DFT results

crystal; symmetry; case; theory; room-temperature resistivity [uOhm cm]
Ti6Si2P; P-62m, hexagonal; at the lattice parameters of Ti6Ga2P; PBEsol; 33.8
ordered Ba1.5Ca0.5Mg; P4/mmm, tetragonal; -; PBEsol; 60.1